Simulation summary

V_Ge near the pseudomorphic Ge/Si(001) interface, 3.6 Å from interface 1 into the Ge, bonded to 4 Ge atoms
functional: HISS
remark: one site in one model; shallow levels aren't counted
stable charge state at the Ge VBM: 0.00 e
q at E$_{F}$ = E$_{CBM}$ of Ge: -2 e